First-principles data

(11-20)-oriented MgZn2O3 surface in P-3m1, No. 164, 9.0 Å film by LDA (remark: doubtful: it includes the strain energy of another functional's geometry) -> E_surf 1.99 J/m^2
(10-10)-oriented Ca3MnGa3Ge2 surface in P-62m, No. 189, 6.0 Å film by GGA-PBEsol -> WF 3.27 eV